- wurtzite AlN, hafnium-oxygen pair (HfAl–ON), charge -1, spin 1/2, about Cs symmetry, nucleus: Al with 4 N at 1.86 to 1.90 Å, 3.32 Å from the atom with the most spin, mean of 2 alike: DD-PBE0 on HSE06 geometries (remark: the isotropic part lacks core polarization) ²⁷Al Fermi contact coupling A_iso 27.4 MHz, b(²⁷Al) = (A_∥ − A_iso)/2 1.55 MHz
- alpha-Al₂O₃ (R3̄c), technetium dopant on an aluminum site (TcAl), charge +2, spin 1, about C1 symmetry, nucleus: Al with 6 O at 1.79 to 2.12 Å, 2.88 Å from the atom with the most spin: r2SCAN on HSE06 geometries (remark: the isotropic part lacks core polarization) ²⁷Al Fermi contact coupling A_iso 7.46 MHz, b(²⁷Al) = (A_∥ − A_iso)/2 1.00 MHz